{"compound": "20 µm thick 3C-SiC layer doped at 7 × 10¹⁵ cm⁻³", "method": "PBE bands corrected to HSE06 with PBE electron-phonon scattering, in an energy-diffusion equation", "E(α_n = 10⁴ cm⁻¹) [MV/cm]": 1.27}
{"compound": "20 µm, 4×10¹⁵ cm⁻³ doped 2H-Al₃GaN₄ drift layer", "method": "PBE bands corrected to HSE06 with PBE electron-phonon scattering, in an energy-diffusion equation", "E(α_n = 10⁴ cm⁻¹) [MV/cm]": 6.00}
{"compound": "3.3 µm thick 3C-BN layer doped at 7 × 10¹⁵ cm⁻³", "method": "PBE bands corrected to HSE06 with PBE electron-phonon scattering, in an energy-diffusion equation", "E(α_n = 10⁴ cm⁻¹) [MV/cm]": 7.37}